Computed values

formula	space group	functional	result
Hf2Ta3Ge3C	P63/mcm	r²SCAN	volume per atom 15.8 Å³/atom
Lu2O2S	P63/mmc	r²SCAN	magnetic moment 0.00 Bohr magnetons per atom